Crystal & Space group & Case & Method & Result \\
\hline
hexagonal Si$_2$N$_3$H & P6$_3$/m, #176 & - & DFT (r2SCAN) & electronic part of the relative permittivity at the r²SCAN level 2.97 \\
tetragonal ThFe$_6$Ni$_6$ & P4/nmm, #129 & - & DFT (r2SCAN) & bulk elastic modulus 151 GPa \\
orthorhombic YScZrO$_5$ & Cmc2$_1$, #36 & - & DFT (r2SCAN) & magnetic moment per atom 0.00 μB/atom \\
monoclinic Co$_2$Ni$_4$B & C2/m, #12 & - & DFT (r2SCAN) & mass per unit volume 8.77 g/cm³; decomposition energy ΔE$_d$ (compound minus competing phases) 62 meV/atom; E$_{coh}$ per atom 4.98 eV/atom; density of states at the Fermi level 0.79 per eV per atom \\
tetragonal Nb$_3$Mn$_2$Ge & I4$_1$/amd, #141 & j: 1.0, double counting: fixed, bands: r2scan, kelvin: 600 & r2SCAN+DMFT at 600 K with J = 1 eV and a fixed double counting, paramagnetic & calculated paramagnetic-phase band gap from dynamical mean-field theory 0.0 eV; largest persistent on-site moment along one axis in the paramagnetic DMFT solution 1.40 μ_B; largest unscreened (instantaneous) local moment along one axis within DMFT 2.56 μ_B \\
triclinic SnWSe$_5$ & P1, #1 & - & r2SCAN+rVV10 & V/N 24.8 Å³ per atom \\
W5AuBi & I4/mmm & - & DFT (r2SCAN) & formation energy from the elements 0.20 eV/atom \\
monoclinic NiInGe & P2$_1$/m, #11 & - & the learned potential PET-OMATPES, at its own relaxed structure and not DFT's & volume V after geometry optimisation with a machine-learned force field 18.04 Å³ per atom; formation energy ΔE$_f$ with structures relaxed and evaluated by a machine-learned interatomic potential -0.140 eV/atom; machine-learned force field energy above the hull of competing phases at MLFF-optimised geometries 34 meV/atom \\
tetragonal Cs$_2$SrAu$_2$Bi$_2$ & I4$_1$/amd, #141 & - & r2SCAN+rVV10 & mass per unit volume 7.12 g/cm³; decomposition energy ΔE$_d$ (compound minus competing phases) 208 meV/atom; E$_{coh}$ per atom 2.77 eV/atom; density of states at the Fermi level 0.16 per eV per atom \\
Sc2CHF & P3m1 & - & r2SCAN+D4 & V/N 11.4 Å³ per atom \\
monoclinic SbBr & P2$_1$/m, #11 & - & hybrid DFT (HSE06) & calculated min. direct gap 1.48 eV \\
monoclinic CrP$_4$ & P2$_1$/c, #14 & - & r2SCAN+rVV10 & mass per unit volume 3.65 g/cm³; E$_{coh}$ per atom 3.88 eV/atom; density of states at the Fermi level 0.499 per eV per atom \\